ferruccite (sodium borofluoride) (Cmcm, #63) (biaxially strained by +2% in the (001) plane) was studied in PBE, where its lowest zone-centre optic mode frequency (negative when imaginary) equals 32.75 cm⁻¹, its average high-frequency dielectric constant equals 1.727 and its static refractive index n(0) averaged over directions equals 1.314. In the lab, unstrained NaBF4 (Cmcm) shows a refractive index of 1.301 (at 589 nm, least principal value). BaSrTi2O6 (Amm2) was studied in LDA, where its volume equals 11.9 Å³/atom. DyGdAl (Pnma) was studied in PBE+U, where its volume equals 26.9 Å³/atom. ordered In<sub>0.5</sub>Al<sub>0.5</sub>P (P3m1, #156) (biaxially strained by +1% in the (0001) plane) was studied in PBE (remark: doubtful), where its average high-frequency dielectric constant equals 9.364. Within PBEsol, ordered NiSi<sub>0.125</sub>Ge<sub>0.875</sub> (Pm, #6) (biaxially strained by +1.6% in the (001) plane) is found to have a strain-induced change in total energy of 4.935 meV atom⁻¹ and an avg. in-plane stress (+ = tension) of 3.733 GPa. Within LDA, BaCd2S3 (Cmmm) is found to have a theoretical band-gap energy of 0.00 eV. ordered Ge<sub>0.5</sub>Si<sub>0.5</sub>O<sub>2</sub> (P6<sub>3</sub>, #173) (uniaxial strain ε = +1.5% along [0001]) was studied in rigid-ion Morse (force field) (remark: doubtful), where its strain-induced change in total energy equals 2.120 meV atom⁻¹ and its σ (uniaxial, tension positive) equals 2.419 GPa. diniobium pentoxide (P2/m, #10) was studied in GW (G₀W₀@PBEsol), where its theoretical min. direct gap equals 3.702 eV. As measured, Nb2O5 (orthorhombic, Pbam) has a band gap of 3.5 eV. tungsten mononitride (P6<sub>3</sub>mc, #186) (biaxially strained by -2.4% in the (0001) plane) was studied in PET-MAD-S 1.6 (machine-learned potential), where its lowest zone-centre optic mode frequency (negative when imaginary) equals 85.53 cm⁻¹. rhenium ditelluride (Pa-3, #205) was studied in LDA (VWN) (remark: doubtful), where its density of states within about 0.4 eV of the Fermi energy equals 1.020 states/eV per atom. Within PBE, Ni<sub>15</sub>Cu<sub>4</sub>Ga (P4/mmm, #123) is found to have a magnetization M of 0.34 Bohr magnetons per atom. Within r2SCAN, lutetium orthoaluminate (R3c, #161) (remark: doubtful: it includes the strain energy of another functional's geometry) is found to have an enthalpy of formation of -3.69 eV/atom. HfW (Cmmm, #65) was studied in LDA, where its density of states within about 0.2 eV of the Fermi energy equals 1.117 states/eV per atom and its ⟨v<sub>F</sub>⟩ equals 5.432 10⁵ m/s. KTiS<sub>2</sub> (R-3m, #166) (biaxially strained by -1.5% in the (11-20) plane) was studied in PBEsol, where its magnetization M equals 0.22 Bohr magnetons per atom. SbFeO<sub>3</sub> (R3c, #161) was studied in PBEsol, where its volume equals 12.2 Å³/atom. Within r2SCAN, Ta3WC4 (R-3m) is found to have a density of states within about 0.2 eV of the Fermi energy of 0.322 states/eV per atom. Within PBEsol, PbFe<sub>2</sub>HfO<sub>6</sub> (R3, #146) (remark: doubtful) is found to have a hole effective mass (harmonic mean over directions) of 2.108 m_e. Within revPBE+D3(BJ), fluorite-type AuIn<sub>2</sub> is found to have a density of states within about 0.2 eV of the Fermi energy of 0.350 states/eV per atom and a ⟨v<sub>F</sub>⟩ of 11.37 10⁵ m/s. Within WC, Fe<sub>3</sub>NiB<sub>4</sub> (Pm, #6) (biaxially strained by +2.4% in the (010) plane) is found to have a magnetization M of 0.34 Bohr magnetons per atom. Within HSE03, an isolated sheet of Ga<sub>3</sub>P<sub>2</sub>N is found to have a VBM depth below vacuum of 5.21 eV. Within PBEsol, In4SbBi3 (Amm2) (+0.8% uniaxial strain along [010]) is found to have a volume of 28.9 Å³/atom. ordered BaHf<sub>0.5</sub>Zr<sub>0.5</sub>O<sub>3</sub> (Fm-3m, #225) (P = 3 GPa) was studied in HSE06@PBE, where its theoretical band-gap energy equals 5.22 eV. ordered Zn<sub>2</sub>Sn<sub>0.5</sub>Si<sub>0.5</sub>O<sub>4</sub> (I-4, #82) was studied in PBEsol+D3(BJ), where its theoretical band-gap energy equals 1.85 eV. Within LAK, TaNbW2Si8 (Cmm2) (Cmm2 order with 50% unlike pairs) is found to have a density of states within about 0.4 eV of the Fermi energy of 0.219 states/eV per atom.